First-principles data

[PBEsol] hexagonal SrPdIn intermetallic in No. 189: incompressibility = 61 GPa
[PBEsol] triclinic Cs4Au2Cu2TeSe2S in No. 1 (remark: doubtful: it relaxed to a cell whose proportions differ from the given one's by over 8%): incompressibility = 15 GPa
[r2SCAN] monoclinic K2NaBP2 in No. 12: incompressibility = 22 GPa
[PET-OMat-S (machine-learned potential)] CoAuIn3 in P3m1: incompressibility = 83 GPa
[PBEsol] Sr3Mg3In8 in Immm: incompressibility = 41 GPa
[PET-OMat-S (machine-learned potential)] orthorhombic Ca3MnCo2Ru3P6 in No. 22: incompressibility = 81 GPa
[MACE-MPA-0 (machine-learned potential)] orthorhombic Yb2Ni4As3P in No. 38: incompressibility = 103 GPa
[PBEsol] cubic vanadium chromium manganese silicide VCrMnSi in No. 216: incompressibility = 221 GPa
[SevenNet-0 (machine-learned potential)] orthorhombic indium aluminum gallium phosphide In3AlGaP5 in No. 20: incompressibility = 64 GPa
[PET-MAD-S 1.6 (machine-learned potential)] tetragonal Ru3GeSi2 in No. 123: incompressibility = 218 GPa
[r2SCAN] cubic Pt3Au intermetallic in No. 221: incompressibility = 240 GPa
[r2SCAN] SrSiS3 in Pm-3m: incompressibility = 75 GPa